Sr2YRuO6 (No. 148); AM05 (remark: doubtful: it includes the strain energy of another functional's geometry); energy of formation: -2.52 eV/atom
Cd2Zn2S3Se (No. 160); WC (remark: doubtful: it includes the strain energy of another functional's geometry); energy of formation: -0.64 eV/atom
Ta3WSi4C8 (No. 119); PBEsol; energy of formation: 0.27 eV/atom
MgSiO3 (No. 44); SevenNet-0 (machine-learned potential); energy of formation: -2.60 eV/atom; vs expt.: MgSiO3 (enstatite (orthorhombic), Pbca): formation enthalpy -1546.8 kJ/mol (298.15 K)
KHgAs3O6 (R3); LDA; energy of formation: -1.27 eV/atom
PbSnO2 (No. 99); PBEsol+D3(BJ); energy of formation: -1.29 eV/atom
ordered Hf0.375Zr0.625N (No. 156); r2SCAN; energy of formation: -1.96 eV/atom
Li2H2OS (No. 6); PBEsol; energy of formation: -1.11 eV/atom
Ga5AlN6 (R3); PBE; energy of formation: -0.61 eV/atom
Lu2CrAl8 (No. 123); PBE; energy of formation: -0.27 eV/atom
ordered InP0.5As0.5 (No. 46); PBEsol; energy of formation: -0.19 eV/atom
InBPAs (P-4m2); PBEsol (remark: doubtful: it includes the strain energy of another functional's geometry); energy of formation: 0.11 eV/atom
In2Al3NAs4 (No. 8); r2SCAN; energy of formation: -0.48 eV/atom
VCr3C4 (No. 47); PBE+rVV10L (remark: doubtful: it includes the strain energy of another functional's geometry); energy of formation: -0.03 eV/atom
ordered GaSb0.75P0.25 (No. 215); PBEsol; energy of formation: -0.14 eV/atom
VW2MoSi8 (No. 123); PBE; energy of formation: -0.40 eV/atom
InGa2AlSb4 (No. 1), P1 order with 80% unlike pairs; PET-OMat-S (machine-learned potential); energy of formation: -0.13 eV/atom
PtNi2Cu (No. 187); LDA (remark: doubtful: it includes the strain energy of another functional's geometry); energy of formation: 0.12 eV/atom
InPbTe (No. 166); rev-vdW-DF2; energy of formation: -0.03 eV/atom
Ba4MgZnAs4 (No. 23); PBE; energy of formation: -0.99 eV/atom
ZrTi (P-3m1); PBEsol; energy of formation: 0.05 eV/atom
Nb2S5 (No. 139); LDA; energy of formation: -0.56 eV/atom
Ta2Ru2RhCo3 (No. 12); PBE (remark: doubtful: it includes the strain energy of another functional's geometry); energy of formation: -0.20 eV/atom
TaMo (No. 65); PBEsol (remark: doubtful: it includes the strain energy of another functional's geometry); energy of formation: -0.09 eV/atom